Computed values

LDA gives CdZr2Mo [P4/mmm] (remark: doubtful) an average Fermi velocity of 3.730 10⁵ m/s.

HSE06 predicts that Ti [P6/mmm] (-0.5% uniaxial strain along [0001]) has an average Fermi velocity of 2.245 10⁵ m/s, a strain energy E_s of 0.374 meV per atom and a uniaxial stress σ (positive in tension) of -1.524 GPa.

WC gives HgTe [P63/mmc] (at 1 GPa) (remark: doubtful) an average Fermi velocity of 3.625 10⁵ m/s.

PBEsol predicts that FePt2Ni [P4/mmm] (-0.5% uniaxial strain along [100]) (remark: doubtful) has an average Fermi velocity of 3.082 10⁵ m/s.